[ωB97M-V//ωB97X-D3(BJ)] gas-phase DEA reaction RuClBr2 + e⁻ → RuClBr + Br⁻ (remark: not checked against measurements): thermochemical threshold at 0 K = -1.48 eV